Calculated properties

At the DD-RSH-CAM level, vanadium (V, which isn't a vacancy) on Be's site in wurtzite BeO [P63mc] shows a shortest V–O separation, defect charge +3 of 1.68 Å, a V off-site displacement, q = +3 of 0.07 Å, a shortest V–O separation, defect charge +2 of 1.73 Å, a V off-site displacement, q = +2 of 0.21 Å, a shortest V–O separation, defect charge +1 of 1.84 Å and a V off-site displacement, q = +1 of 0.16 Å.
According to r2SCAN, a vanadium substitutional on Ta in B-Ta$_2$O$_5$ has a shortest V–O separation, defect charge -2 of 1.85 Å, a V off-site displacement, q = -2 of 0.08 Å, a shortest V–O separation, defect charge -3 of 1.96 Å and a V off-site displacement, q = -3 of 0.13 Å.
According to r2SCAN, a vanadium substitutional on Zr in Pb$_2$ZrTiO$_6$ [R3m, No. 160] has a shortest V–O separation, defect charge +1 of 1.73 Å, a V off-site displacement, q = +1 of 0.07 Å, a shortest V–O separation, defect charge 0 of 1.71 Å, a V off-site displacement, q = 0 of 0.13 Å, a shortest V–O separation, defect charge -1 of 1.91 Å and a V off-site displacement, q = -1 of 0.08 Å.
At the DD-RSH-CAM level, a vanadium substitutional on Sn in alpha-SnO [P4/nmm, No. 129] shows a shortest V–O separation, defect charge 0 of 2.00 Å and a V off-site displacement, q = 0 of 0.51 Å.
At the HSE06 level, a vanadium substitutional on Ti in anatase TiO$_2$ shows a shortest V–O separation, defect charge +1 of 1.84 Å, a V off-site displacement, q = +1 of 0.01 Å, a shortest V–O separation, defect charge 0 of 1.89 Å, a V off-site displacement, q = 0 of 0.02 Å, a shortest V–O separation, defect charge -1 of 1.93 Å and a V off-site displacement, q = -1 of 0.05 Å.
According to r2SCAN, a vanadium substitutional on Zn in ZnInGaO$_4$ [R3m, No. 160] has a shortest V–O separation, defect charge +3 of 1.74 Å, a V off-site displacement, q = +3 of 0.01 Å, a shortest V–O separation, defect charge +2 of 1.80 Å, a V off-site displacement, q = +2 of 0.11 Å, a shortest V–O separation, defect charge +1 of 1.92 Å and a V off-site displacement, q = +1 of 0.14 Å.